Within GLLB-SC, YAuOS [Cmme] (-1% isotropic strain within the (001) plane) is found to have a hole conductivity effective mass (directional harmonic mean) of 0.358 m_e.
MoV2N [P4/nmm] was studied in GGA-PBEsol, where its bulk elastic modulus equals 270 GPa.
Within HSE06, YZnSn [P63/mmc] (-0.5% biaxial strain in the (0001) plane) is found to have a calculated band gap E_g of 0.00 eV.
Within TASK, BaZn2O3 [Immm] is found to have an electron band mass of 0.35 m_e.
Cu2TiS2Te [Imm2] was studied in r²SCAN, where its atomic volume equals 21.1 Å³/atom.
ZnAs2F12 [P-1] was studied in r²SCAN+D3(BJ), where its electron band mass equals 0.75 m_e.
Ru3Ge4 [R-3m] was studied in SevenNet-l3i5 (machine-learned potential), where its atomic volume equals 16.3 Å³/atom.
Within GGA-PBEsol, Y2S2Te [P-3m1] is found to have a bulk elastic modulus of 66 GPa.
LaRhGa4Si2 [P4/mmm] was studied in GGA-PBEsol (remark: without LO-TO splitting), where its ω_max(Γ) equals 452 cm-1.
Within GGA-PBEsol, Fr2P3 [Fmmm] is found to have an atomic volume of 36.0 Å³/atom.
Within MVS, Pb5GeO8 [P-1] is found to have an electron band mass of 0.93 m_e.
Ba5In [P4/mmm] was studied in GGA-PBEsol, where its c33 equals 11.66 GPa, its c44 equals 9.32 GPa, its VRH Poisson's ratio equals 0.228, its longitudinal wave velocity of the polycrystalline aggregate equals 2.119 km/s, its speed of sound (shear waves, polycrystal) equals 1.258 km/s and its elastic-constant Debye temperature T_D equals 111.9 K.
Within GGA-PBEsol, MoCr4In [F-43m] is found to have a lowest zone-center optical phonon frequency (negative if imaginary) of 176.7 cm-1.
GeBr4 (germanium tetrabromide) [I-42m] was studied in rVV10, where its calculated band gap E_g equals 2.27 eV.
Within PBEsol+DMFT, Co3Mn [P-6m2] (in the unit cell of Co3Pt) is found to have a calculated band gap E_g of 0.00 eV.
Mo4CuGeC2 [P-6m2] was studied in HSE12s, where its density of states within about 0.2 eV of the Fermi energy equals 0.407 states/eV per atom.